Computed values

We ran r2SCAN meta-GGA on CsSiTe2 (C2/m) and found that its density is 4.09 g/cm³, its energy above competing phases is 43 meV/atom and its cohesive energy is 3.11 eV/atom.
When Sr4AgInTe2O12 (P-1) is calculated with r2SCAN meta-GGA, the density is 6.15 g/cm³, the energy above competing phases is 1 meV/atom and the cohesive energy is 4.67 eV/atom.
We ran r2SCAN meta-GGA on In2Ti4N3 (P-3m1) and found that its density is 6.54 g/cm³, its energy above competing phases is 55 meV/atom, its cohesive energy is 5.56 eV/atom and its states at Fermi level is 0.44 per eV per atom.
We ran r2SCAN+rVV10 on Al7Sb3Te7 (R3) and found that its density is 4.32 g/cm³ and its cohesive energy is 3.43 eV/atom.